Computed values

At the HSE06 level, WLiKBr$_6$ (No. 163) shows a calculated band-gap energy of 1.1 eV.
According to r²SCAN, Al$_3$CoY$_3$Si$_2$ (No. 189) has a main component V$_{zz}$ of the EFG tensor at Al of -2.41 ×10²¹ V/m², a η of the EFG at Al of 0.17, an absolute value of eQV_zz/h at the aluminum nucleus of 8.53 MHz, a maximum aluminum nuclear quadrupole resonance (NQR) frequency of 2.54 MHz, a main component V$_{zz}$ of the EFG tensor at Si of -3.52 ×10²¹ V/m² and a η of the EFG at Si of 0.00.
According to r²SCAN, Co$_4$Y$_3$Ge$_4$ (No. 71) has an average Bader volume per Y atom of 14.8 Å^3, an average Bader volume per Co atom of 14.7 Å^3 and an average Bader volume per Ge atom of 21.2 Å^3.
At the r²SCAN shifted to the HSE06 gap level, YPb$_2$SbO$_6$ (No. 12) shows a photon energy hν at the 1 per micron onset of direct absorption of 3.55 eV, a calculated absorption onset energy minus bandgap of 0.19 eV, a photon energy hν at the 10 per micron onset of direct absorption of 4.43 eV, an α at 589 nm (direct transitions only) of 0.00 per μm and a η$_{max}$ of an ideal 0.5 μm thick solar cell (direct transitions only) of 0.9 %.
According to r²SCAN+rVV10, GaCrSe3 (Cmc21) has a m$_{dh}$* of 1.1 m_e, a N$_v$ at 300 K of 2.9e+19 per cm³ and a VB1–VB2 splitting in the spin channel of the VBM of 0.04 eV.
At the r²SCAN level, Mn$_{21}$Cr$_2$C$_6$ (No. 1) shows an incompressibility of 127 GPa.
At the HSE06 level, MgNH (P6/m) shows a calculated band-gap energy of 3.5 eV.
At the r²SCAN level, GaAuAgMn (No. 115) shows a Mn 3d orbital occupancy per atom of 5.5, an occupied Mn 3d band center relative to the Fermi level of -3.56 eV, an Ag 4d orbital occupancy per atom of 9.8, an occupied Ag 4d band center relative to the Fermi level of -5.60 eV, an Au 5d orbital occupancy per atom of 9.6 and an occupied Au 5d band center relative to the Fermi level of -5.41 eV.
According to HSE06, NpTl$_5$S$_4$ (No. 12) has a calculated lowest direct bandgap of 0.72 eV.
At the r²SCAN level, PtRh$_2$Zr (No. 123) shows an absorption cross section per unit volume of a small sphere in water from 400 to 700 nm of 8.2 μm²/μm³ and an absorption cross section per unit volume of a small sphere in water from 700 to 1350 nm of 4.7 μm²/μm³.
According to r²SCAN, the Mössbauer hyperfine parameters of 99Ru in Ru$_3$Mn (No. 44) has a ⟨δ⟩ relative to Ru metal of 0.04 mm/s.
At the r²SCAN shifted to the HSE06 gap level, Cr$_2$MnNa$_3$S$_6$ (No. 12) shows a refractive index at 589 nm nearly normal to the ab plane of 2.48, an index of refraction along b at a wavelength of 589 nm of 3.02 and an index of refraction at 7° to the a-axis for a wavelength of 589 nm of 3.21.